First-principles data

Formula; Space group; System; Functional; Remark; Result
ScAl2N3 (scandium aluminum nitride); P-3m1; S atom occupying a N lattice site (next to 1 Al and 4 Sc), 1 in every 18 substituted; HSE03; doubtful; "net spin moment of the cell 0.000 μB; largest spin moment on one atom 0.000 μB"
HfTiSi2O8; I-4m2; neutral Si vacancy (site 1 of 2), 36-atom simulation cell; GGA-PBEsol; doubtful; "net spin moment of the cell 4 μB; largest spin moment on one atom 1.014 μB"
MgCd2Zn3O6; Cm; neutral Cd vacancy (site 2 of 2), 36-atom cell; PBE+D3; -; "net spin moment of the cell 1.98 μB; largest spin moment on one atom 0.322 μB"
magnesium metavanadate; C2/m; neutral Mg on the vanadium site, 27-atom simulation cell; TPSS; -; "net spin moment of the cell 1 μB; largest spin moment on one atom 0.397 μB"
In3GaAl2As6 (indium gallium aluminum arsenide); P3m1; Bi atom occupying an In lattice site (site 3 of 3), 1 in every 9 substituted; LDA; doubtful; "net spin moment of the cell 0.127 μB; largest spin moment on one atom 0.018 μB"
ordered Ge1.5Si1.5N4; Pm; C atom occupying a N lattice site (site 1 of 8), x_C = 12.5%; GGA-PBEsol; doubtful; "net spin moment of the cell 0.111 μB; largest spin moment on one atom 0.028 μB"
Ga2AlN3; P3m1; neutral Al vacancy (site 2 of 2), 48-atom cell; GGA-PBEsol; doubtful; net spin moment of the cell 2.999 μB
MnAlO3 (manganese aluminum oxide); P-1; N atom occupying an O lattice site (site 2 of 3), 1 in every 18 substituted; GGA-PBE; -; "net spin moment of the cell 1 μB; largest spin moment on one atom 3.092 μB"
dialuminum triselenide; R3; P atom occupying a Se lattice site (site 2 of 4), 1 in every 24 substituted; RPBE; -; "net spin moment of the cell 0.999 μB; largest spin moment on one atom 0.052 μB"
mixed-valence perovskite CsAuCl3; -; Pt atom occupying an Au lattice site (4-fold site), 1 in every 6 substituted; GGA-PBE; doubtful: the moment doesn't fit the electron count, so bands are partly filled on this k-mesh; "net spin moment of the cell 0.742 μB; largest spin moment on one atom 0.325 μB"
LaAlO3; I4/mcm; Pb substituting for Al, 1 in 8; GGA-PBE; -; "net spin moment of the cell 0.996 μB; largest spin moment on one atom 0.285 μB"
BaSeS; Cc; As atom occupying a S lattice site, 1 in every 8 substituted; optB88-vdW; -; "net spin moment of the cell 1 μB; largest spin moment on one atom 0.479 μB"